First-principles data

Sr3CaN2Cl2 (Cm); r²SCAN; electronic dielectric constant: 4.29; minimum optical phonon frequency at q = 0: 97 cm^-1; highest optical phonon frequency for q → 0 including the nonanalytic term: 470 cm^-1; mean wavenumber of the polar vibrational modes: 164 cm^-1
Ag4Bi2O5 (Pnna); r2SCANh; electronic dielectric constant: 5.82; minimum optical phonon frequency at q = 0: 27 cm^-1; highest optical phonon frequency for q → 0 including the nonanalytic term: 621 cm^-1
K3SbS3 (P213); r²SCAN; electronic dielectric constant: 3.70
(CH7N4)2(C3H2N8) (P21); r²SCAN; electronic dielectric constant: 2.56; minimum optical phonon frequency at q = 0: 21 cm^-1; highest optical phonon frequency for q → 0 including the nonanalytic term: 3591 cm^-1; mean wavenumber of the polar vibrational modes: 63 cm^-1
LuMoO4 (C2/c); HSE06, on the structure from r2SCAN+U+rVV10; electronic dielectric constant: 4.81
CdAl2O4 (cadmium aluminate) (R-3); r2SCAN0; electronic dielectric constant: 2.71; minimum optical phonon frequency at q = 0: 55 cm^-1; highest optical phonon frequency for q → 0 including the nonanalytic term: 959 cm^-1
Gd2Si2O7 (gadolinium pyrosilicate) (Pnma); HSE06, on the structure from r2SCAN; electronic dielectric constant: 3.07
MgCdGe2P4 (I-4); HSEsol; electronic dielectric constant: 8.97; minimum optical phonon frequency at q = 0: 83 cm^-1; highest optical phonon frequency for q → 0 including the nonanalytic term: 419 cm^-1